DFT results

r2SCAN+U predicts that Cr₂OF₅ (I4̄m2, No. 119) has a density of 2.81 g/cm³ and an energy above competing phases of 73 meV/atom. PBE predicts that Ba₂PbO (I4/mcm, No. 140) has a formation energy of -1.56 eV per atom. LDA predicts that B20 CoSi (P213) has a magnetic moment of 0.00 μB per atom. HSE06 predicts that KCoO₂ (I4̄2d, No. 122) has a largest atomic moment of 2.84 μB, a magnetisation of 0.00 T and a lead of parallel spins over the best other order of -271 meV per magnetic atom.